Computed values

We ran rSCAN on a neutral Si-on-Ge antisite in ordered Si0.5Ge0.5 (Pmma, No. 51) (supercell of 32 atoms, under germanium-rich conditions) (remark: doubtful: it includes the strain energy of another functional's geometry) and found that its formation energy is -0.03 eV.